{"compound": "amorphous mixed oxide of indium, gallium and zinc in the atomic proportions 3:2:1", "system": "In atom (bonded to 6 O; 3.66 Å from the defect) at interstitial H (charge -1; as H on metal; nearest metals In at 1.8 Å, Ga at 2.0 Å, Zn at 2.0 Å, Ga at 2.8 Å and Ga at 3.1 Å)", "method": "r2SCAN meta-GGA", "remark": "such values missed their lab check, which had only other elements; a learned potential made the glass; usually not the lowest form at this charge", "nuclear quadrupole interaction constant C_Q(¹¹⁵In) [MHz]": -138, "electric field gradient asymmetry parameter": 0.82}
{"compound": "indium zinc oxide (amorphous, 1 In per 3 Zn)", "system": "In atom (bonded to 6 O at 2.13 to 2.36 Å), undefected host, quenched structure no. 7", "method": "HSE06 on r2SCAN geometries", "remark": "such values missed their lab check, which had only other elements; a learned potential made the glass", "nuclear quadrupole interaction constant C_Q(¹¹⁵In) [MHz]": -108}
{"compound": "amorphous In-Zn oxide (In:Zn = 2:1)", "system": "In atom (bonded to 6 O; to 5 O without the defect; 2.79 Å from the defect) at interstitial H (charge +1; as a hydroxyl; nearest metals Zn at 2.4 Å, In at 2.8 Å, In at 2.8 Å, In at 2.9 Å and In at 3.2 Å)", "method": "LAK on r2SCAN geometries", "remark": "such values missed their lab check, which had only other elements; a learned potential made the glass", "nuclear quadrupole interaction constant C_Q(¹¹⁵In) [MHz]": 200}
{"compound": "indium gallium oxide (amorphous, 1 In per 1 Ga)", "system": "In atom (bonded to 5 O; 3.03 Å from the defect) at interstitial H (charge -1; as H on metal; nearest metals Ga at 1.8 Å, In at 2.1 Å, In at 2.3 Å, In at 3.0 Å and Ga at 3.3 Å)", "method": "HSE06 on r2SCAN geometries", "remark": "such values missed their lab check, which had only other elements; a learned potential made the glass; usually not the lowest form at this charge", "nuclear quadrupole interaction constant C_Q(¹¹⁵In) [MHz]": 306}
{"compound": "indium gallium oxide (amorphous, 3 In per 1 Ga)", "system": "In atom (bonded to 6 O at 2.08 to 2.34 Å), undefected host, quenched structure no. 6", "method": "HSE06 on r2SCAN geometries", "remark": "such values missed their lab check, which had only other elements; a learned potential made the glass", "nuclear quadrupole interaction constant C_Q(¹¹⁵In) [MHz]": 119}
{"compound": "indium zinc oxide (amorphous, 5 In per 1 Zn)", "system": "In atom (with a share of the trapped electrons; neighbours O at 2.16, 2.20, 2.21 and 2.22 Å; nearest metal In at 2.88 Å; 1.73 Å from the defect) at an O vacancy (charge 0; the missing O was bonded to 3 In; nearest metals In at 1.6 Å, In at 1.7 Å, In at 2.0 Å and In at 3.8 Å)", "method": "LAK on r2SCAN geometries", "remark": "such values missed their lab check, which had only other elements; a learned potential made the glass", "nuclear quadrupole interaction constant C_Q(¹¹⁵In) [MHz]": 173, "electric field gradient asymmetry parameter": 0.50}
{"compound": "amorphous mixed oxide of indium, gallium and zinc in the atomic proportions 1:1:4", "system": "In atom (bonded to 5 O at 2.07 to 2.28 Å), undefected host, quenched structure no. 6", "method": "HSE06 on r2SCAN geometries", "remark": "such values missed their lab check, which had only other elements; a learned potential made the glass", "nuclear quadrupole interaction constant C_Q(¹¹⁵In) [MHz]": -292}
{"compound": "indium zinc oxide (amorphous, 1 In per 5 Zn)", "system": "In atom (bonded to 5 O; 2.98 Å from the defect) at an O vacancy holding two H (charge +2; as one H on metal and a hydroxyl; the missing O was bonded to 4 Zn; nearest metals Zn at 1.7 Å, Zn at 2.0 Å, Zn at 2.2 Å, Zn at 2.6 Å and In at 3.1 Å)", "method": "r2SCAN meta-GGA", "remark": "such values missed their lab check, which had only other elements; a learned potential made the glass; includes a lasting rearrangement of the glass", "nuclear quadrupole interaction constant C_Q(¹¹⁵In) [MHz]": 172, "electric field gradient asymmetry parameter": 0.36}
{"compound": "In₂O₃ in the amorphous state", "system": "In atom (bonded to 6 O; 3.70 Å from the defect) at an O vacancy holding two H (charge +2; as one H on metal and a hydroxyl; the missing O was bonded to 3 In; nearest metals In at 2.2 Å, In at 2.3 Å, In at 2.4 Å, In at 3.2 Å and In at 3.2 Å)", "method": "r2SCAN meta-GGA", "remark": "such values missed their lab check, which had only other elements; a learned potential made the glass", "nuclear quadrupole interaction constant C_Q(¹¹⁵In) [MHz]": -114, "electric field gradient asymmetry parameter": 0.88}
{"compound": "amorphous mixed oxide of indium, gallium and zinc in the atomic proportions 1:4:1", "system": "In atom (bonded to 5 O; to 6 O without the defect; 2.70 Å from the defect) at an O vacancy (charge 0; the missing O was bonded to 3 In and 1 Ga; nearest metals Ga at 1.6 Å, In at 1.8 Å, In at 2.6 Å, In at 2.7 Å and Ga at 3.2 Å)", "method": "HSE06 on r2SCAN geometries", "remark": "such values missed their lab check, which had only other elements; a learned potential made the glass; the sign means little, as η is near 1", "nuclear quadrupole interaction constant C_Q(¹¹⁵In) [MHz]": -139}
{"compound": "amorphous In-Ga-Zn oxide (In:Ga:Zn = 1:2:1)", "system": "In atom (bonded to 5 O; 3.31 Å from the defect) at interstitial H (charge +1; as a hydroxyl; nearest metals Ga at 2.4 Å, Ga at 2.8 Å, Ga at 2.8 Å, Zn at 2.8 Å and Ga at 2.9 Å)", "method": "LAK on r2SCAN geometries", "remark": "such values missed their lab check, which had only other elements; a learned potential made the glass; includes a lasting rearrangement of the glass", "nuclear quadrupole interaction constant C_Q(¹¹⁵In) [MHz]": -106}
{"compound": "amorphous InGaZnO4 (cooled at 270 K/ps)", "system": "In atom (bonded to 6 O; 3.76 Å from the defect) (the lower in coupling of 2 such) at an O vacancy with one H 4.6 Å away (charge +1; as H on metal; the missing O was bonded to 1 In and 3 Zn; the metals nearest to the vacant site are Zn at 1.9 Å, Zn at 2.3 Å, In at 2.6 Å, Zn at 2.9 Å and Ga at 3.2 Å)", "method": "LAK on r2SCAN geometries", "remark": "such values missed their lab check, which had only other elements; a learned potential made the glass; includes a lasting rearrangement of the glass; the sign means little, as η is near 1", "nuclear quadrupole interaction constant C_Q(¹¹⁵In) [MHz]": -201}
{"compound": "amorphous In-Ga oxide (In:Ga = 1:2)", "system": "In atom (bonded to 6 O; to 5 O without the defect; 2.45 Å from the defect) at interstitial H (charge +1; as a hydroxyl; nearest metals Ga at 2.3 Å, Ga at 2.4 Å, In at 2.5 Å, Ga at 3.0 Å and In at 3.0 Å)", "method": "HSE06 on r2SCAN geometries", "remark": "such values missed their lab check, which had only other elements; a learned potential made the glass", "nuclear quadrupole interaction constant C_Q(¹¹⁵In) [MHz]": -221}
{"compound": "amorphous mixed oxide of indium, gallium and zinc in the atomic proportions 4:1:1", "system": "In atom (bonded to 5 O; 2.58 Å from the defect) at interstitial H (charge -1; as a hydroxyl; nearest metals In at 2.4 Å, Ga at 2.5 Å, In at 2.5 Å, In at 2.6 Å and Zn at 2.7 Å)", "method": "r2SCAN meta-GGA", "remark": "such values missed their lab check, which had only other elements; a learned potential made the glass; it may ionize in a larger cell; metals trap two of the electrons, and in HSE06 such forms are almost never as stable as charge +1; includes a lasting rearrangement of the glass", "nuclear quadrupole interaction constant C_Q(¹¹⁵In) [MHz]": -185, "electric field gradient asymmetry parameter": 0.14}
{"compound": "amorphous mixed oxide of indium, gallium and zinc in the atomic proportions 2:1:2", "system": "In atom (bonded to 5 O at 2.09 to 2.26 Å), undefected host, quenched structure no. 7", "method": "r2SCAN meta-GGA", "remark": "such values missed their lab check, which had only other elements; a learned potential made the glass", "nuclear quadrupole interaction constant C_Q(¹¹⁵In) [MHz]": 139, "electric field gradient asymmetry parameter": 0.80}
{"compound": "amorphous mixed oxide of indium, gallium and zinc in the atomic proportions 2:1:3", "system": "In atom (bonded to 5 O and 1 H; to 6 O without the defect; 1.97 Å from the defect) at an O vacancy holding one H (charge -1; as H on metal; the missing O was bonded to 3 In and 1 Zn; nearest metals In at 2.0 Å, In at 2.1 Å, Zn at 2.4 Å, Zn at 3.2 Å and Zn at 3.2 Å)", "method": "r2SCAN meta-GGA", "remark": "such values missed their lab check, which had only other elements; a learned potential made the glass; it may ionize in a larger cell; metals trap two of the electrons, and in HSE06 such forms are almost never as stable as charge +1; includes a lasting rearrangement of the glass", "nuclear quadrupole interaction constant C_Q(¹¹⁵In) [MHz]": 113, "electric field gradient asymmetry parameter": 0.71}
{"compound": "amorphous mixed oxide of indium, gallium and zinc in the atomic proportions 3:1:1", "system": "In atom (bonded to 5 O; 3.60 Å from the defect) at an O vacancy holding two H (charge +2; as one H on metal and a hydroxyl; the missing O was bonded to 1 In and 2 Ga; nearest metals Ga at 1.9 Å, Ga at 2.2 Å, In at 2.8 Å, In at 3.4 Å and In at 3.5 Å)", "method": "HSE06 on r2SCAN geometries", "remark": "such values missed their lab check, which had only other elements; a learned potential made the glass", "nuclear quadrupole interaction constant C_Q(¹¹⁵In) [MHz]": 63}
{"compound": "amorphous mixed oxide of indium, gallium and zinc in the atomic proportions 4:2:3", "system": "In atom (bonded to 4 O; to 5 O without the defect; 2.38 Å from the defect) at an O vacancy with one H 3.5 Å away (charge -1; as H on metal; the missing O was bonded to 3 In and 1 Zn; the metals nearest to the vacant site are In at 1.9 Å, In at 2.2 Å, In at 2.2 Å, In at 2.4 Å and Zn at 2.9 Å)", "method": "LAK on r2SCAN geometries", "remark": "such values missed their lab check, which had only other elements; a learned potential made the glass; it may ionize in a larger cell; metals trap two of the electrons, and in HSE06 such forms are almost never as stable as charge +1", "nuclear quadrupole interaction constant C_Q(¹¹⁵In) [MHz]": 167}
{"compound": "indium gallium oxide (amorphous, 2 In per 1 Ga)", "system": "In atom (with a share of the trapped electrons; neighbours O at 2.08, 2.15, 2.27 and 2.33 Å; nearest metal In at 2.83 Å; 1.94 Å from the defect) at an O vacancy (charge 0; the missing O was bonded to 2 In and 1 Ga; nearest metals In at 1.7 Å, In at 1.9 Å, Ga at 2.0 Å, In at 3.6 Å and In at 3.8 Å)", "method": "HSE06 on r2SCAN geometries", "remark": "such values missed their lab check, which had only other elements; a learned potential made the glass", "nuclear quadrupole interaction constant C_Q(¹¹⁵In) [MHz]": -280, "electric field gradient asymmetry parameter": 0.55}
{"compound": "amorphous mixed oxide of indium, gallium and zinc in the atomic proportions 1:3:2", "system": "In atom (with a share of the trapped electrons; neighbours O at 2.15, 2.26, 2.30, 2.37 and 2.62 Å; nearest metal In at 2.90 Å; 2.84 Å from the defect) at interstitial H (charge -1; as a hydroxyl; nearest metals Zn at 2.6 Å, Zn at 2.7 Å, Ga at 2.7 Å, In at 2.8 Å and Ga at 2.9 Å)", "method": "r2SCAN meta-GGA", "remark": "such values missed their lab check, which had only other elements; a learned potential made the glass; metals trap two of the electrons, and in HSE06 such forms are almost never as stable as charge +1", "nuclear quadrupole interaction constant C_Q(¹¹⁵In) [MHz]": -308, "electric field gradient asymmetry parameter": 0.71}
{"compound": "amorphous mixed oxide of indium, gallium and zinc in the atomic proportions 10:1:1", "system": "In atom (bonded to 6 O; 3.81 Å from the defect) at interstitial H (charge +1; as a hydroxyl; nearest metals In at 2.4 Å, In at 2.6 Å, In at 2.7 Å, In at 2.8 Å and In at 3.1 Å)", "method": "HSE06 on r2SCAN geometries", "remark": "such values missed their lab check, which had only other elements; a learned potential made the glass; the sign means little, as η is near 1", "nuclear quadrupole interaction constant C_Q(¹¹⁵In) [MHz]": 223}
{"compound": "amorphous mixed oxide of indium, gallium and zinc in the atomic proportions 5:1:6", "system": "In atom (with a share of the trapped electrons; neighbours O at 2.10, 2.11, 2.23 and 2.25 Å; nearest metal In at 2.88 Å; 2.35 Å from the defect) at an O vacancy with one H 2.5 Å away (charge -1; as H on metal; the missing O was bonded to 3 In; the metals nearest to the vacant site are In at 1.9 Å, In at 2.2 Å, In at 2.4 Å, In at 2.5 Å and Ga at 3.6 Å)", "method": "LAK on r2SCAN geometries", "remark": "such values missed their lab check, which had only other elements; a learned potential made the glass; it may ionize in a larger cell; metals trap two of the electrons, and in HSE06 such forms are almost never as stable as charge +1; includes a lasting rearrangement of the glass", "nuclear quadrupole interaction constant C_Q(¹¹⁵In) [MHz]": 263, "electric field gradient asymmetry parameter": 0.48}
{"compound": "indium zinc oxide (amorphous, 1 In per 2 Zn)", "system": "In atom (bonded to 5 O; 3.79 Å from the defect) at an O vacancy holding one H (charge -1; as H on metal; the missing O was bonded to 2 In and 2 Zn; nearest metals Zn at 1.9 Å, In at 2.1 Å, Zn at 2.4 Å, In at 2.5 Å and Zn at 2.9 Å)", "method": "HSE06 on r2SCAN geometries", "remark": "such values missed their lab check, which had only other elements; a learned potential made the glass; it may ionize in a larger cell; metals trap two of the electrons, and in HSE06 such forms are almost never as stable as charge +1; includes a lasting rearrangement of the glass", "nuclear quadrupole interaction constant C_Q(¹¹⁵In) [MHz]": 161}
{"compound": "indium gallium oxide (amorphous, 1 In per 5 Ga)", "system": "In atom (neighbours O at 2.02, 2.08, 2.18 and 2.49 Å; H at 1.78 Å; nearest metal In at 3.12 Å; 1.78 Å from the defect) at interstitial H (charge -1; as H on metal; nearest metals In at 1.8 Å, In at 2.0 Å, Ga at 2.8 Å, Ga at 2.8 Å and In at 3.2 Å)", "method": "HSE06 on r2SCAN geometries", "remark": "such values missed their lab check, which had only other elements; a learned potential made the glass; usually not the lowest form at this charge; includes a lasting rearrangement of the glass", "nuclear quadrupole interaction constant C_Q(¹¹⁵In) [MHz]": -369, "electric field gradient asymmetry parameter": 0.28}